First-principles data

An O atom (bonded to 2 In and 1 Ga; 3.78 Å from the defect) at an O vacancy (charge 0; the missing O was bonded to 1 Ga and 3 Zn; nearest metals Ga at 1.6 Å, Zn at 1.8 Å, Zn at 1.8 Å, Zn at 3.1 Å and Ga at 3.4 Å) in a-InGaZnO4 cooled at a rate of 3 × 10¹² K/s was studied in HSE06 on r2SCAN geometries (remark: such values missed their lab check; a learned potential made the glass), where its quadrupole coupling C_Q of ¹⁷O equals 5.76 MHz.
Within r2SCAN with semicore states, an O atom (bonded to 2 Ga and 1 Zn at 1.84 to 2.00 Å) in amorphous In-Ga-Zn oxide (In:Ga:Zn = 1:3:2) (defect-free, quenched sample 7) (remark: such values missed their lab check; a learned potential made the glass) is found to have a quadrupole coupling C_Q of ¹⁷O of 4.09 MHz.